DFT results

C10H10Cl4I2N2O2U (C2/m) was studied in r2SCAN+rVV10, where its enthalpy of formation equals -0.54 eV per atom. SnCoHfLi (F-43m) was studied in DFT-r2SCAN, where its atomic volume equals 15.1 Å3/atom. CsK2Ag3Bi2 (R-3m) was studied in r2SCAN+rVV10, where its band-gap shift per unit pressure equals -88.5 meV/GPa, its computed band-gap deformation potential dE_g/d ln V equals 1.89 eV, its computed dE_g^dir/d ln V equals 2.67 eV and its bulk modulus equals 21.4 GPa. PdTi2Ge2 (C2/m) was studied in DFT-r2SCAN, where its average atomic basin volume of titanium from Bader analysis equals 11.6 Å³, its average atomic basin volume of palladium from Bader analysis equals 18.7 Å³ and its average atomic basin volume of germanium from Bader analysis equals 19.1 Å³. PuMnRbSe3 (P21/m) was studied in r2SCAN+rVV10, where its average Bader charge of Rb equals 0.82 e, its average Bader charge of Mn equals 1.00 e, its average Bader charge of Pu equals 1.73 e and its average Bader charge of Se equals -1.18 e. Within r2SCAN+U+rVV10, TiIBr (Pmn21) is found to have a net spin moment of 0.00 μ_B/atom. Within DFT-r2SCAN, MoV4 (R-3m) is found to have an atomic volume of 13.7 Å3/atom. Within DFT-r2SCAN, Sc2PtB6 (Pbam) is found to have an ε_2^inter(0.5 eV) of 85, an ε_2^inter(0.75 eV) of 52, an ε_2^inter(1 eV) of 30, an ε_2^inter(1.25 eV) of 18, an ε_2^inter(1.5 eV) of 13 and an ε_2^inter(2 eV) of 13. Within DFT-r2SCAN, LaNi2Au (Pmma) is found to have an elastic shear modulus of 27.0 GPa, a Young's modulus of 74.5 GPa, a Poisson's ratio (μ) of 0.38, a mass per unit volume of 10.6 g cm⁻³, a bulk modulus of 101 GPa and a universal anisotropy index A^U of 7.4. Within DFT-r2SCAN, ZrRu2Si (Fm-3m) is found to have an average atomic basin volume of ruthenium from Bader analysis of 17.1 Å³, an average atomic basin volume of zirconium from Bader analysis of 11.5 Å³ and an average atomic basin volume of silicon from Bader analysis of 13.3 Å³. TaTe5 (Cmcm) was studied in r2SCAN+rVV10, where its enthalpy of formation equals -0.18 eV per atom. GaAu8Sc2 (Immm) was studied in DFT-r2SCAN, where its density of states at the Fermi energy equals 0.27 per eV per atom.